With DFT-r2SCAN, we obtain for a (001)-oriented film of HfNiAs₂ (ca. 13 Å thick, in the ordered crystal's own setting, outermost As sites occupied by Bi) a theoretical bandgap of 0.0 eV. With DFT-PBEsol, we obtain for neutral V_In in InPtCoHf [R3m] (32-atom simulation cell) an average outward movement of the atoms coordinating the defect site of -0.083 Å and a greatest distance moved by any host atom of 0.096 Å. With DFT-PBEsol, we obtain for a neutral Mg-on-Cd antisite (next to 4 Te) in Mg2Cd2SeTe3 [C2] (32-atom cell) a theoretical maximum gap around the Fermi energy of 1.188 eV and a theoretical electronic gap between occupied and empty levels of 1.188 eV. With DFT-PBEsol, we obtain for Pt₃CoMn₄ [Pmmm] an average volume per atom of 14 Å3/atom.